1. β-GeS2 [P21/c]: TPSS computed bandgap energy 2.56 eV; vs measured: GeS2 (amorphous): optical gap = 3.07 eV
2. ScPtCuSn [F-43m]: OFR2 computed bandgap energy 0.00 eV
3. tetragonal Ir1 Mn1 Mo1 Ta1 [P4/nmm]: rVV10 volume 15.6 Å³/atom
4. tetragonal Mo8 Ru1 [I4/mmm]: r²SCAN elastic stiffness c33 464.4 GPa, elastic stiffness c44 101.2 GPa, νH 0.315, aggregate compressional wave velocity VP 6.430 km/s, shear sound speed (polycrystalline) 3.344 km/s, Debye temperature from elastic wave velocities 447.3 K